According to r2SCAN with HSE06 band edges, the beryllium vacancy in beta-BeO has an ε(−/2−) − Ev of 3.42 eV and an Ec − ε(−/2−) of 5.72 eV.